Computed values

Q: What does PET-OMat-S (machine-learned potential) give for a neutral Cu-on-Ag antisite (site 4 of 4) in Ag8Cu [P-3m1] (36-atom cell, Ag-rich)?
A: The E_f is 0.1 eV.

Q: What does PBEsol+DMFT give for CCrReSc₂Si₂ [P1]?
A: The maximum dynamically screened moment of a d shell in the paramagnetic state is 0.288 μ_B, the largest instantaneous d-shell magnetic moment is 1.924 μ_B and the quasiparticle mass renormalization is 1.141.

Q: What does PBEsol give for the (11-20) surface plane of BiO₃Sr [R-3] (12.2 Å slab)?
A: The electron affinity (EA) is 4.1 eV.

Q: What does PBEsol give for the (100) surface of ScRu2P2 [I4/mmm] (7.9 Å film)?
A: The work function is 4.6 eV.

Q: What does SevenNet-l3i5 (machine-learned potential) give for a substitutional As impurity at the Sb site (As_Sb) (8-fold site) in CuSb₃Zr₂ [P-4m2] (1 out of 12)?
A: The ΔE_sub is -0.3 eV.

Q: What does EAM (force field) give for CoNi₃Pt₃ [Imm2]?
A: The average volume per atom is 12 Å3/atom.

Task: estimate the MS-PBEl result for Ti substituting for Au in A15 V3Au [Pm-3n] (1 in 8).
Answer: DOS near E_F (about ±0.4 eV) 1.228 states/eV per atom

Q: What does optB88-vdW give for a neutral F monovacancy (v_F) (site 1 of 2) in BaF₆KV [P3m1] (27-atom supercell)?
A: The total magnetic moment per cell is 7 μ_B and the maximum site-projected spin moment is 2.254 μ_B.

Q: What does r2SCAN give for MgO₂Zn [Pmc2₁]?
A: The average volume per atom is 12 Å3/atom.

Q: What does vdW-DF give for Ge₄Si₃Ta [P-43m]?
A: The average volume per atom is 25 Å3/atom.

Task: estimate the HISS result for Pd substituting for Ni in NiS6F2 [C2/m] (1 in 4) (remark: not the ground state; doubtful: the moment doesn't fit the electron count, so bands are partly filled on this k-mesh).
Answer: calculated largest gap near E_F 1.814 eV, calculated gap between the highest occupied and lowest unoccupied levels 0.000 eV, total magnetic moment per cell 7 μ_B and maximum site-projected spin moment 1.765 μ_B

Q: What does LDA give for a (010) film of Cu₅Sb (thickness ~8 Å, Bi replacing the outermost Sb atoms) (remark: doubtful)?
A: The DOS near E_F (about ±0.2 eV) is 0.237 states/eV per atom.

Task: estimate the r2SCAN result for a neutral H interstitial in Sc2Pt9Zn [P4/mmm] (24-atom cell, from the pure elements).
Answer: E_f 0.4 eV

Task: estimate the r2SCAN result for Ni substituting for Fe in Sr3Fe2GaO9 [P-3m1] (1 in 6).
Answer: ΔE_sub 2.4 eV

Task: estimate the r²SCAN+D3(BJ) result for Pd₅Ti₃ [P4/mmm].
Answer: DOS near E_F (about ±0.4 eV) 0.689 states/eV per atom

Q: What does PBEsol give for H₄KNa₃S₄ [P1]?
A: The conduction-band effective mass is 0.44 m0.

Task: estimate the PBEsol+D3(BJ) result for S substituting for I in CsH2I [Pmmn] (1 in 8).
Answer: total magnetic moment per cell 1 μ_B and maximum site-projected spin moment 0.495 μ_B

Q: What does OFR2 give for a neutral Si monovacancy (V_Si) (site 5 of 6) in Ni₄Pd₃PtSi₈ [Pm] (32-atom supercell, referenced to the pure elements) (remark: doubtful: it includes the strain energy of another functional's geometry)?
A: The E_f is 1.3 eV.

Task: estimate the LDA+SOC result for a sheet of SbSe₂ [C2/m] (number of layers: 4).
Answer: ionization energy 5.0 eV

Q: What does LDA give for AlGaSe₃ [Cmc2₁]?
A: The calculated E_g is 1.8 eV.

Task: estimate the r2SCAN result for CaRh6As4 [P-6m2].
Answer: DOS near E_F (about ±0.4 eV) 0.452 states/eV per atom

Task: estimate the MACE-MPA-0+D3(BJ) (machine-learned potential) result for AsHgP [R3m].
Answer: elastic stiffness coefficient c44 4.28 GPa and isotropic Poisson ratio (VRH) 0.300

Q: What does r²SCAN+D3(BJ) give for neutral S on the W site (S_W) in MoS₈Ta₂W [P3m1] (48-atom supercell, referenced to the pure elements)?
A: The E_f is 6.4 eV.

Q: What does r²SCAN+rVV10 give for a sheet of Bi₂Se₂Te [R3m] (number of layers: 2) (remark: doubtful)?
A: The ionization energy is 5.1 eV.

Task: estimate the r2SCAN result for a substitutional Br impurity at the Se site (Br_Se) in HgSe₂Zn [P-4m2] (1 out of 16).
Answer: ΔE_sub 0.4 eV

Task: estimate the r2SCAN result for neutral Pd on the Mo site (Pd_Mo) in Mg₂MoPd₉ [P4/mmm] (48-atom supercell).
Answer: avg. 1NN radial relaxation around the defect (+ outward, − inward) 0.043 angstrom and maximum atomic displacement in the host lattice 0.046 angstrom

Task: estimate the MACE-MPA-0 (machine-learned potential) result for a substitutional Se impurity at the P site (Se_P) in P₄Th₃ [I-43d] (1 out of 16).
Answer: ΔE_sub -0.6 eV

Q: What does r2SCAN give for GaGe₂Pd₈ [Immm]?
A: The unit cell dimension a is 4.013 angstrom, the b lattice parameter is 7.068 angstrom and the cell length c is 11.66 angstrom.

Q: What does optB88-vdW give for the (101) surface plane of Bi₂SiTi₄ [I4/mcm] (11.1 Å slab) (remark: doubtful: it includes the strain energy of another functional's geometry)?
A: The E_surf is 1.5 J/m².

Q: What does PBEsol give for FeCo5Al4 [P4/mmm]?
A: The average volume per atom is 11 Å3/atom.

Q: What does optPBE-vdW give for the (11-20) surface plane of delta-Al₃Pd₂ [P-3m1] (4.2 Å slab)?
A: The work function is 4.7 eV.

Q: What does PBEsol give for a substitutional Hf impurity at the Y site (Hf_Y) in Ba₂O₆OsY [Fm-3m] (1 out of 4) (remark: not the ground state; doubtful: differences from other cells or methods may come from unequal k-meshes, smearings or other settings)?
A: The maximum site-projected spin moment is 1.090 μ_B.